Calculations on a regular Si–O bond in the interfacial region of Si₄O₅N₂ on Si(001) (1.4 Å into the amorphous Si4O5N2 from interface 1, total charge 0, reaction: among the atoms of Si-O + HF, a step that breaks F-H and forms Si-F and O-H) with r²SCAN + transition-state theory with a kT/h prefactor (remark: one path at one site in one model; a more direct path may be much lower; not checked against measurements) yield a log10 of the zero-point-corrected forward rate per second (at 125 °C) of -7.5, a log10 of the zero-point-corrected forward rate per second (at 400 °C) of 1.1, a log10 of the zero-point-corrected reverse rate per second (at 125 °C) of -1.0 and a log10 of the zero-point-corrected reverse rate per second (at 400 °C) of 4.9.

Calculations on a •Si≡O_3 centre near the Si(001)/SiO₂ interface (model 2) (2.6 Å into the amorphous SiO2 from interface 1, total charge 0, reaction: Si-F + H2O → Si-OH + HF) with r²SCAN+rVV10 + transition-state theory with a kT/h prefactor (remark: one path at one site in one model; not checked against measurements) yield a log10 of the zero-point-corrected forward rate per second (at 125 °C) of -4.7, a log10 of the zero-point-corrected forward rate per second (at 400 °C) of 2.7, a log10 of the zero-point-corrected reverse rate per second (at 125 °C) of 4.0 and a log10 of the zero-point-corrected reverse rate per second (at 400 °C) of 7.8.

Calculations on a Si dangling bond (backed by three Si, a centre of the Pb family) near the interface of SiO₂ on Si₀.₇₅Ge₀.₂₅(110) strained to the silicon lattice (0.9 Å into the Si0.75Ge0.25 from interface 1, total charge 0, reaction: Si-H + HF → Si-F + H2) with HISS + transition-state theory with a kT/h prefactor (remark: one path at one site in one model; not checked against measurements) yield a log10 of the zero-point-corrected forward rate per second (at 125 °C) of -8.6, a log10 of the zero-point-corrected forward rate per second (at 400 °C) of 0.4, a log10 of the zero-point-corrected reverse rate per second (at 125 °C) of -17.8 and a log10 of the zero-point-corrected reverse rate per second (at 400 °C) of -5.0.

Calculations on a Ge dangling bond with three Ge back-bonds in the near-interface region of Ge(001) covered by GeO₂ (1.5 Å into the Ge from interface 2, total charge 0, reaction: Ge• + HF → Ge-F + H) with HSE06 + transition-state theory with a kT/h prefactor (remark: one path at one site in one model; the released atom ends up bonded, not free; not checked against measurements) yield a log10 of the zero-point-corrected forward rate per second (at 125 °C) of -5.2, a log10 of the zero-point-corrected forward rate per second (at 400 °C) of 2.4, a log10 of the zero-point-corrected reverse rate per second (at 125 °C) of 8.4 and a log10 of the zero-point-corrected reverse rate per second (at 400 °C) of 10.5.

With HSE06 + transition-state theory with a kT/h prefactor, we obtain for a Si dangling bond with three Si back-bonds in the near-interface region of Si(001) covered by HfSiO₄ (0.5 Å into the Si from interface 2, the lower (001) face of Si against HfSiO4, total charge 0, reaction: Si-Cl + H2O → Si-OH + HCl) (remark: one path at one site in one model; more than one step, with one saddle converged; not checked against measurements) a log10 of the zero-point-corrected forward rate per second (at 125 °C) of -3.1 and a log10 of the zero-point-corrected forward rate per second (at 400 °C) of 3.7.

With RPBE + transition-state theory with a kT/h prefactor, we obtain for a Ge dangling bond with mixed back-bonding (two Si, one Ge) near SiO₂-covered relaxed Si₀.₅Ge₀.₅(001) (0.9 Å into the Si0.5Ge0.5 from interface 1, total charge 0, reaction: Ge-H → bare Ge + H in a nearby bond) (remark: one path at one site in one model; the same calculation in HSE06 missed its lab check) a log10 of the zero-point-corrected forward rate per second (at 125 °C) of -10.4 and a log10 of the zero-point-corrected forward rate per second (at 400 °C) of -0.6.

Calculations on a near-interface dangling-bond defect on a Si atom bonded to three C atoms, in SiO₂ on the polar (0001)/(000-1) surfaces of 4H-SiC (0.8 Å into the 4H-SiC from interface 1, the Si face, (0001), of 4H-SiC against SiO2, total charge 0, reaction: Si• + H2S → Si-SH + H) with HSE06 + transition-state theory with a kT/h prefactor (remark: one path at one site in one model; more than one step, with one saddle converged; not checked against measurements) yield a log10 of the zero-point-corrected forward rate per second (at 125 °C) of -5.6 and a log10 of the zero-point-corrected forward rate per second (at 400 °C) of 2.2.

Calculations on a Ga dangling bond (backed by two As and one O) near the interface of Al2O3 on cation-terminated In0.5Ga0.5As(001) (0.5 Å into the In0.5Ga0.5As from interface 2, the lower cation-terminated (001) face of In0.5Ga0.5As against Al2O3, total charge 0, reaction: Ga-Cl + H2O → Ga-OH + HCl) with r²SCAN + transition-state theory with a kT/h prefactor (remark: one path at one site in one model; not checked against measurements) yield a log10 of the zero-point-corrected forward rate per second (at 125 °C) of -6.3 and a log10 of the zero-point-corrected forward rate per second (at 400 °C) of 1.8.

Calculations on a •N≡Ga3 center near the interface of Al₂O₃ on GaN(0001) (1.0 Å into the GaN from interface 2, the N face, (000-1), of GaN against Al2O3, total charge 0, reaction: N-H + H′2 → N-H′ + HH′) with r²SCAN+rVV10 + transition-state theory with a kT/h prefactor (remark: one path at one site in one model; not checked against measurements) yield a log10 of the zero-point-corrected forward rate per second (at 125 °C) of -24.5, a log10 of the zero-point-corrected forward rate per second (at 400 °C) of -9.0, a log10 of the zero-point-corrected reverse rate per second (at 125 °C) of -24.5 and a log10 of the zero-point-corrected reverse rate per second (at 400 °C) of -9.0.

With r²SCAN + transition-state theory with a kT/h prefactor, we obtain for an unsaturated bond on a Ga atom bonded to three N atoms, close to the interface of SiO₂ on GaN(11̄00) (0.7 Å into the GaN from interface 2, total charge 0, reaction: Ga• + HF → Ga-F + H) (remark: one path at one site in one model; an end point may not be fully relaxed; more than one step, with one saddle converged; not checked against measurements) a log10 of the zero-point-corrected forward rate per second (at 125 °C) of -1.5, a log10 of the zero-point-corrected forward rate per second (at 400 °C) of 4.6, a log10 of the zero-point-corrected reverse rate per second (at 125 °C) of 5.4 and a log10 of the zero-point-corrected reverse rate per second (at 400 °C) of 8.7.

With r²SCAN + transition-state theory with a kT/h prefactor, we obtain for near-interface V_O, monoclinic HfO₂(001) on amorphous SiO₂ (6.0 Å into the amorphous SiO2 from interface 1, total charge 0, reaction: Si-Si + HCl → Si-Cl + H-Si) (remark: one path at one site in one model; the reactants have a lower arrangement; not checked against measurements) a log10 of the zero-point-corrected forward rate per second (at 125 °C) of -1.1 and a log10 of the zero-point-corrected forward rate per second (at 400 °C) of 4.9.

With r²SCAN + transition-state theory with a kT/h prefactor, we obtain for an N dangling bond (backed by three Ga) near the interface of HfO2 on GaN(0001) (1.2 Å into the GaN from interface 2, the N face, (000-1), of GaN against HfO2, total charge +1, reaction: among the atoms of N-H + H on an anion, a step that breaks N-H and O-H and forms N-H and O-H) (remark: one path at one site in one model; a more direct path may be much lower; not checked against measurements) a log10 of the zero-point-corrected forward rate per second (at 125 °C) of -2.5, a log10 of the zero-point-corrected forward rate per second (at 400 °C) of 4.0, a log10 of the zero-point-corrected reverse rate per second (at 125 °C) of -2.5 and a log10 of the zero-point-corrected reverse rate per second (at 400 °C) of 4.0.

Calculations on oxygen vacancy (V_O) close to the interface between amorphous Al₂O₃ and amorphous SiO₂ (0.9 Å into the amorphous SiO2 from interface 1, total charge 0, reaction: Si-Si + HF → Si-F + H-Si) with HSE06 + transition-state theory with a kT/h prefactor (remark: one path at one site in one model; not checked against measurements) yield a log10 of the zero-point-corrected forward rate per second (at 125 °C) of -9.8, a log10 of the zero-point-corrected forward rate per second (at 400 °C) of -0.3, a log10 of the zero-point-corrected reverse rate per second (at 125 °C) of -9.2 and a log10 of the zero-point-corrected reverse rate per second (at 400 °C) of 0.1.

With HISS + transition-state theory with a kT/h prefactor, we obtain for an Hf3≡O• dangling bond near the a-HfO₂/1L MoS₂ interface (1.4 Å into the amorphous HfO2 from interface 2, total charge 0, reaction: O-H → bare O + H on a nearby anion) (remark: one path at one site in one model; not checked against measurements) a log10 of the zero-point-corrected forward rate per second (at 125 °C) of 10.0, a log10 of the zero-point-corrected forward rate per second (at 400 °C) of 11.4, a log10 of the zero-point-corrected reverse rate per second (at 125 °C) of 8.7 and a log10 of the zero-point-corrected reverse rate per second (at 400 °C) of 10.7.

With r²SCAN + transition-state theory with a kT/h prefactor, we obtain for a normal Si-O bond at the orthorhombic Hf₀.₅Zr₀.₅O₂(100)/amorphous SiO₂ interface (0.1 Å into the amorphous SiO2 from interface 2, total charge 0, reaction: among the atoms of Si-O + H2, a step that breaks Si-O and H-H and forms Zr-O, Si-H and O-H) (remark: one path at one site in one model; a more direct path may be much lower; not checked against measurements) a log10 of the zero-point-corrected forward rate per second (at 125 °C) of -22.5, a log10 of the zero-point-corrected forward rate per second (at 400 °C) of -7.8, a log10 of the zero-point-corrected reverse rate per second (at 125 °C) of 4.0 and a log10 of the zero-point-corrected reverse rate per second (at 400 °C) of 7.9.

Calculations on a regular Al-O bond near the interface of amorphous Al2O3 on SnO(001) (0.4 Å into the amorphous Al2O3 from interface 1, total charge 0, reaction: Al-O + H2O → Al-OH + H-O) with r²SCAN+rVV10 + transition-state theory with a kT/h prefactor (remark: one path at one site in one model; may include a change elsewhere in the stack; not checked against measurements) yield a log10 of the zero-point-corrected forward rate per second (at 125 °C) of 10.1, a log10 of the zero-point-corrected forward rate per second (at 400 °C) of 11.5, a log10 of the zero-point-corrected reverse rate per second (at 125 °C) of -1.3 and a log10 of the zero-point-corrected reverse rate per second (at 400 °C) of 4.7.